First-principles data

Formula & Symmetry & Method & Result \\
\hline
ZrWFe$_4$ & F-43m & r2SCAN & magnetic polarization J 1.30 T; spin polarization at the Fermi level 43 % \\
Ca$_6$Bi$_2$PS & P2$_1$/c & r2SCAN+rVV10 & magnetic polarization J 0.038 T; spin polarization at the Fermi level 94 % \\
Ba$_2$Cu$_3$F$_{10}$ & C2/m & r2SCAN & magnetic polarization J 0.17 T \\
KCuFeCl5 & C2/c & r2SCAN+U+rVV10 & magnetic polarization J 0.30 T \\